Calculated properties

MoW2Si6 in Fmmm, neutral H_i, 27-atom supercell, referenced to the pure elements by GGA-PBE => E_form 1.48 eV
AlYSi in Cmcm, neutral Vac_Si, 36-atom supercell, referenced to the pure elements by GGA-PBEsol (remark: doubtful: it includes the strain energy of another functional's geometry) => E_form 1.71 eV
InAlZnSe4 in I-4, neutral In_Al, 35-atom supercell, referenced to the pure elements by GGA-PBE => E_form 0.86 eV
AuSrSi3 in I4mm, neutral Vac_Si (5-fold site), +0.75% biaxial epitaxial strain on (001) (ordered-phase indexing), 25-atom simulation cell, elemental phases as reference by r2SCAN+D3(BJ) => E_form 1.51 eV